Computed values

crystal & space group & functional & electron effective mass [electron masses] \\
\hline
Ba2HoCu3O6 (barium holmium copper oxide) & P4/mmm & r²SCAN & 0.99 \\
BaTi(AsO$_{4}$)$_{2}$ & P-3 & r²SCAN & 3.40 \\
Cs2Pb2Br5F & Amm2 & r2SCAN+rVV10 & 0.36 \\
Tb$_{2}$CuGe$_{4}$O$_{12}$ & P-1 & r²SCAN & 29.00 \\
BaFe$_{2}$S$_{3}$ & Pm & r²SCAN & 21.00 \\
Sr$_{2}$VN$_{3}$ & C2/c & r²SCAN & 0.89 \\
BiCdSe2Br & Pnma & r2SCAN+rVV10 & 0.32 \\
TlMn(CO$_{3}$)$_{2}$ & P-1 & r2SCAN+U & 14.00 \\
KLiThTe$_{3}$ & Cmcm & r2SCAN+rVV10 & 0.71 \\
MnRhPuO6 (manganese rhodium plutonium oxide) & C2/c & r2SCAN+U & 1.70 \\
C$_{10}$H$_{8}$CaO$_{11}$Zn & P2/c & r2SCAN+rVV10 & 2.80 \\
MgPdO3 & R3c & r²SCAN & 1.40 \\
RbCuThTe$_{3}$ & Cmcm & r2SCAN+rVV10 & 0.79 \\
CsLiOsCl6 & P312 & r2SCAN+rVV10 & 6.90 \\
K2LiTmCl6 & P21/c & r2SCAN+rVV10 & 5.50 \\
C$_{6}$H$_{8}$Li$_{2}$O$_{10}$S$_{2}$ & P-1 & r2SCAN+rVV10 & 27.00 \\
Sr$_{2}$PbMnCl$_{8}$ & P2/m & r2SCAN+U+rVV10 & 1.40 \\
Y3ZrO6 & R-3 & r²SCAN & 2.00 \\
Sr$_{2}$TmMoO$_{6}$ & C2/m & r2SCAN+U & 1.10 \\
C4H6N11NaO2 & C2/c & r2SCAN+rVV10 & 3.20 \\
KMgBe$_{2}$F$_{8}$ & P-1 & r²SCAN & 23.00 \\
Mo3SCl7 & Cm & r2SCAN+U+rVV10 & 2.60 \\
Y$_{5}$O$_{4}$(TeO$_{3}$)$_{2}$Cl$_{3}$ & C2/m & r²SCAN & 1.20 \\
NaCa2EuF8 & I4/mmm & r²SCAN & 47.00 \\
AgIrF6 & C2/m & r²SCAN & 9.40 \\
Sn$_{2}$Si$_{2}$O$_{7}$ & P-1 & r²SCAN & 2.00 \\
KIO$_{2}$Cl$_{2}$ & Cmcm & r2SCAN+rVV10 & 2.20 \\
ZnMnO$_{3}$ & Pnma & r2SCAN+U & 2.40 \\
KMgTiCl$_{6}$ & C2/c & r2SCAN+U+rVV10 & 18.00 \\
C$_{10}$H$_{9}$FN$_{2}$O$_{4}$ & P-1 & r2SCAN+rVV10 & 8.10 \\
Cs2LiVO4 & Cmc21 & r²SCAN & 8.60 \\
Cd4Be3Si3O12Te & P-43n & r²SCAN & 0.39 \\